Simulation summary

According to ωB97M-V//ωB97X-D3(BJ), the gas-phase dissociative electron attachment e⁻ + WCp(CO)(NO) → W(CO)(NO) + Cp⁻ (remark: not checked against measurements; the double hybrid and the other functionals disagree; a ground state's spin is unsure) has a 0 K thermochemical limit for the reaction of 3.39 eV.

At the r2SCAN+rVV10//rev-vdW-DF2 level, WOCl4 [I4] (remark: not checked against measurements; has imaginary modes) shows a harmonic enthalpy of formation at 298 K from solid W, O2 gas at 1 bar and Cl2 gas at 1 bar of -1.420 eV/atom.

At the optB88-vdW//rev-vdW-DF2 level, the step AlF* + H* ⟶ HF* + Al* on the mixed Al/Ir-terminated IrAl(110) slab (remark: this method puts whole depositions too far uphill) shows a reaction energy with each species adsorbed separately of 2.62 eV.

At the rev-vdW-DF2//r2SCAN+rVV10 level, diethyl sulfide adsorbed on bare Mo(110) (1.12 nm² cell) (remark: this method missed its lab check on desorption) shows a molecular adsorption energy, E(surface + molecule) − E(surface) − E(molecule) of -2.13 eV.

At the HSE06 on r2SCAN+rVV10 geometries level, Gd+Nb co-substituted HfO2 with the tetragonal P42/nmc structure (cation-site fractions: 12.5% Gd, 12.5% Nb) (fully relaxed Hf24Gd4Nb4O64 supercell, one special quasi-random structure) (remark: not checked against measurements; 4f levels left out) shows a theoretical band-gap energy (counting any defect levels) of 4.77 eV.

At the HSE06 on r2SCAN+rVV10 geometries level, a 5-layer stack of WS2 in AbA CaC BcB CbC BcB stacking (sites lettered from the bottom, anions in capitals) (remark: not checked against measurements) shows a VBM at Γ relative to the vacuum level above of -5.502 eV, a layer-resolved VBM weight (layer 1, numbered bottom to top) of 13 %, a layer-resolved VBM weight (layer 2, numbered bottom to top) of 38 %, a layer-resolved VBM weight (layer 3, numbered bottom to top) of 32 %, a layer-resolved VBM weight (layer 4, numbered bottom to top) of 14 % and a layer-resolved VBM weight (layer 5, numbered bottom to top) of 3 %.

According to PBE0-D3(BJ)//ωB97X-D3(BJ), gaseous B(CF3)Cl2 (name: dichloro(trifluoromethyl)borane) (remark: not checked against measurements) has a vertical EA of 0.62 eV, an adiabatic EA of 1.16 eV and an E(neutral) − E(anion) at the anion's equilibrium geometry of 2.12 eV.

At the r2SCAN on HSE06 geometries level, the O_i–O_i center in HfZrO4 [Pc] (spin-1/2 center of approximate C1 symmetry in the -1 charge state, polar o-phase, Hf and Zr ordered on alternate (001) planes) (remark: this charge is never the stable one) shows a total spin-up minus spin-down population of the Hf atoms of 0.01 electrons, a total spin-up minus spin-down population of the O atoms of 1.01 electrons and a total spin-up minus spin-down population of the Zr atoms of -0.02 electrons.

According to r2SCAN, an O atom (bonded to 4 In; 3.93 Å from the defect) at an O vacancy holding two H (charge +2; as one H on metal and a hydroxyl; the missing O was bonded to 4 In; nearest metals In at 2.1 Å, In at 2.5 Å, In at 2.8 Å, In at 2.9 Å and In at 3.5 Å) in In2O3 (amorphous) (remark: not checked against measurements; a learned potential made the glass; without the cell's charged background, about 0.2 eV higher per unit of positive charge; with the core hole its sign may differ) has an O 1s binding energy shift in the initial-state approximation, relative to the O mean in the pristine film of 0.08 eV and a change in the atom's initial-state O 1s binding energy on introducing the defect of -0.02 eV.

According to B2GP-PLYP-D3(BJ)//ωB97X-D3(BJ), dissociative electron attachment to gas-phase SnH(NH2)3 forming NH2⁻ and SnH(NH2)2 (remark: not checked against measurements) has a 0 K thermochemical limit for the reaction of 2.47 eV.

According to rev-vdW-DF2, CHCHC adsorbed on Rh(111) precovered with 7.9 O per nm² (1.01 nm² cell) (remark: the layer rearranges into a higher form than its reference, and a lower one may exist; the search may have missed a lower arrangement of the layer) has a nearest-neighbour C_ads–Rh_surf distance of 1.94 angstrom, a longest C–C bond in the adsorbed species of 1.43 angstrom and a d(C–H) in the adsorbate of 1.10 angstrom.

At the HISS level, v_Al in AlN (total spin moment of 1 μB in the -2 charge state and 0 μB in the -3 charge state, with a metastable structure in the -2 charge state) (remark: from an extrapolated curve; such barriers missed their lab check, and real ones can be far lower) shows a classical hole trapping barrier from configuration-coordinate potential energy curves, defect charge -3 before capture of 1.96 eV.

At the r2SCAN level, I_Si in FeSi-type RuSi [P2_13] shows a N_unpaired (q = +3) of 0.0, a N_unpaired (q = +2) of 1 and an I local moment for q = +2 (PAW sphere) of 0.01 μ_B.

At the transition-state theory on optB88-vdW//r2SCAN+rVV10 level, benzotriazole adsorbed on a-SiO2 with a surface OH coverage of 4.1 per nm² (1.45 nm² surface unit cell, gas-phase pressure of 10 Pa) (remark: not checked against measurements; one patch of a glass that a learned potential made; the slab has a lower form) shows a log10(θ) at adsorption-desorption equilibrium for the intact molecule, 250 °C, reactions ignored of -0.1.

At the r2SCAN ΔSCF on HSE06 geometries level, a Si atom (bonded to 3 O at 1.61 to 1.63 Å and 1 Si at 2.33 Å; 3.1 Å from the defect's centre; 0.6 Å into the amorphous SiO2 from the interface) at a Si dangling bond (backed by three O) (charge 0; spin moment 1 μB; 2.6 Å into the amorphous SiO2 from the interface) in a stack of SiO2/Si(001) (model 2) (remark: atoms' shifts narrowly missed their lab check; one small model of the interface; the mean of any spin-split line; the frozen core made Si's shifts 12% too large in test molecules) shows a ΔEB(Si 2p) relative to the same atom in the defect-free system of 0.00 eV.

According to LAK on r2SCAN geometries, an O atom (neighbours Ga at 1.91 Å (which has 3 O), Zn at 2.02 Å (4 O), Zn at 2.07 Å (4 O), Zn at 2.08 Å (4 O); 2.74 Å from the defect) at an O vacancy (charge 0; the missing O was bonded to 2 Ga and 1 Zn; nearest metals Ga at 1.4 Å, Ga at 1.5 Å, Zn at 2.8 Å, In at 2.9 Å and In at 3.4 Å) in InGaZnO4 (amorphous) (remark: such values missed their lab check; a learned potential made the glass; includes a lasting rearrangement of the glass) has a ¹⁷O NMR quadrupolar coupling parameter C_Q of -3.00 MHz and an EFG asymmetry parameter η of 0.70.

According to PBE0-D3(BJ)//ωB97X-D3(BJ), the gas-phase dissociation Co(MeCp)H → CoH + MeCp (remark: not checked against measurements) has a bond cleavage energy at 0 K of 3.17 eV.

According to dielectric-dependent range-separated hybrid r2SCAN, OH on N's site in free-standing monolayer h-BN has a lowest-energy charge state for a mid-gap Fermi level of 0.00 e, a maximum stable charge state of 2 e and a lowest stable charge state of 0.00 e.

According to r2SCAN+rVV10, GaN:Sc (50 cat%), layered hexagonal structure with the layers fixed flat (0% biaxial strain relative to the wurtzite phase's (0001) plane, one Ga24Sc24N48 SQS cell) (remark: not checked against measurements) has an a lattice parameter of 3.383 angstrom and a cell parameter c of 4.701 angstrom.

According to r2SCAN, an O atom (bonded to 1 In, 1 Ga and 1 Zn; 2.92 Å from the defect) at an O vacancy (charge 0; the missing O was bonded to 2 Ga and 2 Zn; nearest metals Ga at 1.4 Å, Ga at 1.6 Å, Zn at 2.1 Å, Zn at 2.5 Å and Zn at 3.3 Å) in amorphous oxide with a metal composition of In:Ga:Zn = 1:3:6 (remark: such values missed their lab check; a learned potential made the glass) has a ¹⁷O NMR quadrupolar coupling parameter C_Q of -4.92 MHz and an EFG asymmetry parameter η of 0.87.

According to transition-state theory on HSE06-D3(BJ)//r2SCAN+rVV10, the reaction Hf(NMe2)4 → HfC8H24N4(H)* (in which the surface's O-H bond parts, with what it took from the surface in brackets; Hf(NMe2)4 = tetrakis(dimethylamido)hafnium) at a full inhibitor layer of hexanethiol (bound by HexSH + OH* → C6H13S* + H2O; 4.2 per nm²) on a-HfO2 with a surface OH coverage of 6.7 per nm² (1.19 nm² surface unit cell, gas-phase pressure of 10 Pa) (remark: not checked against measurements; one patch of a glass that a learned potential made; other bonds change too; with estimated vibrations) has a log10 of the back-reaction rate constant in s⁻¹ at 250 °C of 0.6.

According to r2SCAN+rVV10, the band of the scissor of SiH2 bonded to Ge and Si (one mode per cell) at the reacting site after the step Si2H6(g) → Si2H5* + H* (at two bonded surface atoms (bare Ge and bare Ge)) on H-terminated Ge(110) (apart from the reaction site) (cell covering 1.4 square nanometres) (remark: not checked against measurements; this method's intensities are noisy on Si and Ge, and weak ones by twofold or more; the product may have lower forms) has an integrated IR absorption intensity per cell, polarised along the surface normal of 7.3 km/mol.

At the RPBE level, a threefold-coordinated Si atom with one dangling bond and three Si neighbours, near the interface between HfSiO4 and Si(001) (0.5 Å into the Si from interface 2, the lower (001) face of Si against HfSiO4, total charge 0, reaction: Si• + H2 → Si-H + H) (remark: one path at one site in one model; the released atom ends up bonded, not free; an end point may not be fully relaxed; the same calculation in HSE06 missed its lab check) shows a formation energy of the initial state from the neutral dangling bond and gas-phase H2 of 0.31 eV and a reaction energy for infinitely separated reactants and products of 1.28 eV.

At the RPBE//r2SCAN+rVV10 level, the reaction Co(C5H5)(CO)* → Co(C5H5)* + CO* (further dissociation; following CoCp(CO)2 → Co(C5H5)(CO)* + CO*; the grafted Co is bonded to three Ru of the surface) on bare Ru(0001) (1.01 nm² cell) (remark: not checked against measurements; a structure isn't fully relaxed; its electronic state is in doubt) shows an activation energy of 0.33 eV and a reverse activation barrier Ea(rev) of 0.12 eV.